DFT results

crystal & functional & remark & hole barrier [eV] \\
\hline
amorphous Si0.6P0.4O2.2 on GaN & r2SCAN with hybrid band edges & a learned potential made the glass & 2.465 \\
amorphous Al0.8Nd0.2O1.5 on 4H-SiC & r2SCAN with hybrid band edges & a learned potential made the glass; 4f levels left out & 2.684 \\
amorphous Zr0.3Si0.7O2 on 4H-SiC & r2SCAN with hybrid band edges & a learned potential made the glass & 3.105 \\
1L BiOI/Bi(01-12) & r2SCAN+rVV10 with HSE06 band edges & this method failed a lab check: a barrier's change between two contacts, against spectra & 2.386 \\